First-principles data

compound, space group, system, theory, remark, result
"Si(111), with one OH on each top Si atom", -, "ordered monolayer of the aminosilane C12H29NSi (O-H* + R-SiMe2(NMe2) → O-SiMe2R* + HNMe2, R = octyl), surface density 2.23 molecules per nm², 2 in each cell", r²SCAN+rVV10 on rev-vdW-DF2 geometries, this kind of calculation missed its lab check; such changes were mostly too negative, "change in work function on coating (the step in the vacuum level, with no band bending) -0.06 eV"
gas-phase ligand exchange GeH4 + Al(N(CH3)2)3 → GeH3N(CH3)2 + AlH(N(CH3)2)2, -, -, ωB97X-D3(BJ), -, Ge-N distance (new bond in the first product) 1.84 Å; Ge-N Mayer bond order (new bond in the first product) 1.00; Hirshfeld charge on the Ge in the first product 0.33 e; Al-H distance (new bond in the second product) 1.58 Å; Al-H Mayer bond order (new bond in the second product) 0.98; Hirshfeld charge on the Al in the second product 0.53 e
gaseous ZnMe(OCH2CF3), -, "name: methyl(2,2,2-trifluoroethoxo)zinc", binary-encounter-Bethe (BEB) theory on G0W0 levels//ωB97X-D3(BJ), not checked against measurements, total electron-impact ionization cross section at 100 eV 15.0 Å²; total electron-impact ionization cross section at 200 eV 13.4 Å²; total electron-impact ionization cross section at 500 eV 8.81 Å²; total electron-impact ionization cross section at 1000 eV 5.64 Å²
clean GaAs(110), -, "reaction AsH3(g) → AsH2* + H* (dissociative adsorption; AsH2 goes to the Ga atom and H to the Bi atom) at two bonded surface atoms (bare Ga and bare Bi), 1.35 nm² cell", rev-vdW-DF2//r²SCAN+rVV10, not checked against measurements, adsorption energy before reaction (negative if bound) -0.48 eV; reaction energy (from the separated reactants to the product) 0.01 eV
(110) face of bare tantalum, -, "ordered monolayer of the phosphonic acid C6H2F5O3P (R-PO(OH)2 → RPO3H* + ½ H2, R = pentafluorophenyl), surface density 3.72 molecules per nm², 2 in each cell", r²SCAN+rVV10 on rev-vdW-DF2 geometries, this kind of calculation missed its lab check; such changes were mostly too negative, change in work function on coating -1.26 eV
cuprite (cuprous oxide), -, "vacancy–Zn complex (V_O–Zn_Cu), charge -1, atom: Cu with 1 O at 1.94 Å, 2 Cu at 2.34 to 2.38 Å and 1 Zn at 2.58 Å, 1.5 Å from the defect", HSE06 ΔSCF on r²SCAN geometries, "such values missed their lab check, which had only other elements; less sure, as charge may have moved towards the hole", core-level Cu 2p binding-energy shift (relative to the perfect crystal) -0.80 eV
tetragonal strontium titanate, "I4/mcm, #140", "substitutional Rh impurity at the Ti site (Rh_Ti), charge 0, spin 1/2, about C1 symmetry, nucleus: O with 1 Ti at 1.95 Å, 1 Rh at 1.96 Å and 3 Sr at 2.68 to 2.76 Å, 1.96 Å from the atom with the most spin, mean of 2 alike", PBEsol on HSE06 geometries, some of the distortion may be the host's own, isotropic ¹⁷O hyperfine coupling a -1.36 MHz; axial ¹⁷O hyperfine coupling b (A∥ = a + 2b) -10.8 MHz; quadrupole coupling eQVzz/h of ¹⁷O -4.38 MHz; net spin on the atom (in its Voronoi cell) 0.073 electrons
amorphous In-Ga-Zn oxide (In:Ga:Zn = 3:1:2), -, "O atom (bonded to 1 In and 3 Zn; 3.94 Å from the defect) at an O vacancy holding two H (charge +2; as one H on metal and a hydroxyl; the missing O was bonded to 4 In; nearest metals In at 2.1 Å, In at 2.3 Å, In at 2.3 Å, In at 2.6 Å and Ga at 3.5 Å)", LAK on r²SCAN geometries, such values missed their lab check; a learned potential made the glass, quadrupole coupling C_Q of ¹⁷O 0.97 MHz
uncovered (110) surface of GeO2 with the rutile structure, -, "ordered monolayer of the phosphonic acid C6H7O3P (R-PO(OH)2 → RPO3H* + H*, R = phenyl, H* on a surface anion), surface density 4.2 molecules per nm², 3 in each cell", optB88-vdW on rev-vdW-DF2 geometries, "this kind of calculation missed its lab check; sensitive to the slab's thickness; such changes were mostly too negative; not every molecule is bonded to the surface; protons moved, so the layer isn't quite the equation's product", "change in work function on coating (the step in the vacuum level, with no band bending) -3.04 eV"
amorphous indium gallium oxide with an atomic In:Ga ratio of 2:1, -, "In atom (bonded to 4 O and 1 H; to 5 O without the defect; 1.94 Å from the defect) at interstitial H (charge -1; as H on metal; nearest metals In at 1.9 Å, In at 1.9 Å, Ga at 2.3 Å, In at 3.2 Å and Ga at 3.3 Å)", LAK on r²SCAN geometries, "such values missed their lab check, which had only other elements; a learned potential made the glass; usually not the lowest form at this charge", quadrupole coupling C_Q of ¹¹⁵In 283 MHz
bare amorphous Al2O3, -, "ligand transfer O* + MoF6 → O-MoF5* + F*, which hands F to a top Al atom (originally bonded to 3 O), 1.11 nm² cell", r²SCAN+rVV10, one patch of a glass that a learned potential made, zero-point correction to the transition-state energy (relative to the separated reactants) 0.04 eV; zero-point correction to the reaction energy (from the separated reactants to the product) 0.03 eV
bare Mo(110), -, "ordered monolayer of the thiol C6H6S (R-SH → RS* + ½ H2, R = phenyl)", rev-vdW-DF2, "not checked against measurements; a small difference, which magnifies errors; at one density or more, a ring has leant over, and binds through its carbons", "reaction energy per added molecule (on going from 3.58 to 4.09 per nm², negative if favourable) -2.7 eV; reaction energy per added molecule (on going from 4.09 to 4.77 per nm², negative if favourable) -2.6 eV"
the reaction Rh(EtCp)(cod)* → Rh(EtCp)* + cod* on Rh(211) precovered with 1.1 (EtCp) per nm², -, "1.78 nm² cell, cod: 1,5-cyclooctadiene", rev-vdW-DF2, DFT didn't follow the whole path, Rh-C distance in the transition state (breaking bond) 2.21 Å; magnitude of the transition state's imaginary frequency (rigid slab) 47 cm-1; net Bader charge on the adsorbate in the transition state -0.35 e; zero-point correction to the forward barrier -0.10 eV
m-hafnium oxide, -, "W–Sc complex (W_Hf–Sc_Hf), charge -1, spin 1, about C1 symmetry, nucleus: W with 7 O at 1.99 to 2.21 Å, part of the defect and with the most spin", r²SCAN on HSE06 geometries, -, net spin on the atom (in its Voronoi cell) 1.466 electrons
"H-covered, 2×2-reconstructed GaP(001) surface", -, "neutral O atom on P's site, one H adsorbed on each dimer, 1.18 nm² slab cell", r²SCAN+rVV10, includes a rearrangement of the surface; the dopant has lost some of that site's bonds, mean length of the O atom's bonds to the host (in the top atomic layer (a covered site)) 2.02 Å; mean length of the O atom's bonds to the host (in the top atomic layer (a threefold site next to one anion)) 1.82 Å; mean length of the O atom's bonds to the host (in the fifth atomic layer) 1.96 Å
added sulfur atom in amorphous TiSi, -, "without quantum tunnelling, averaged across cells", PBEsol + harmonic transition-state theory on rescaled r²SCAN geometries and vibrations, "not checked against measurements; a site's energy may be too low, if the glass itself settled; a most stable site has a host atom moved to another place, and a lower one may have been missed; one hop may have a higher saddle; an unconverged hop may be higher; for H in metallic glasses such barriers are mostly above the measured ones; a learned potential made the glass; may be off by several orders of magnitude", log10 of the diffusivity in m²/s (25 °C) -54.1; log10 of the diffusivity in m²/s (100 °C) -44.6; log10 of the diffusivity in m²/s (400 °C) -27.7